Simulation summary

Calculations on As(S) in Cu6As4S9 in P1 (Wyck. 1a, frac. coords. 0.25 0.49 1.01) with r2SCAN with HSE06 band edges yield an acceptor ionization energy (0/-) of 0.04 eV and a (0/-) acceptor level below the conduction band of 1.07 eV.
With r2SCAN+U, we obtain for the (21-30) surface of SrNiO3 in P63mc (ending in O over O, Sr and O, from the bulk band edges) an EA of 4.20 eV.